Computed values

TlNpBr$_6$ (space group R$\bar{3}$) / r2SCAN+rVV10 / spontaneous magnetization 0.082 T
Ca2Rh2In (space group Immm) / r2SCAN / nearest-neighbour Rh–Rh distance 2.57 Å / shortest Rh–In distance 2.69 Å / shortest Ca–Rh distance 3.06 Å
K$_5$CmO$_5$ (space group C2/m) / r2SCAN / conduction-band effective mass 5.50 m_0
Mg$_2$Ir$_3$In (space group Cmmm) / r2SCAN / imaginary part of the interband dielectric function at 0.5 eV 36 / imaginary part of the interband dielectric function at 0.75 eV 12 / imaginary part of the interband dielectric function at 1 eV 6.1 / imaginary part of the interband dielectric function at 1.25 eV 5.7 / imaginary part of the interband dielectric function at 1.5 eV 7.2 / imaginary part of the interband dielectric function at 2 eV 14
Ir$_4$Zn$_3$Ga (space group I4/mmm) / r2SCAN / shortest Ir–Ga distance 2.60 Å / shortest Ir–Zn distance 2.60 Å
CaRuO$_3$ (space group R$\bar{3}$) / r2SCAN / principal component of the electric field gradient at the calcium site 0.88 ×10²¹ V/m² / asymmetry parameter η of the Ca EFG tensor 0.00 / Ca quadrupolar coupling magnitude 0.865 MHz / highest Ca NQR frequency 0.185 MHz / principal component of the electric field gradient at the ruthenium site -17.4 ×10²¹ V/m² / asymmetry parameter η of the Ru EFG tensor 0.00
BaAgCd2 (space group Cmcm) / r2SCAN / width of the hyperbolic region 0.00 eV / mean ε2 over 800–2500 nm (interband only, no Drude term) 32
ordered Sc$_3$PTe$_{1.5}$S$_{0.5}$ (space group C2/m) / r2SCAN / E$_f$ -1.63 eV atom⁻¹